Crystal & Symmetry & Theory & Result \\
\hline
potassium tetrachloroaurate (KAuCl4) & C2/c & MACE-MPA-0 (machine-learned potential) & bulk modulus 12 GPa \\
Mo13Zr3 & Amm2 & DFT-PBEsol & formation energy 0.00 eV/atom \\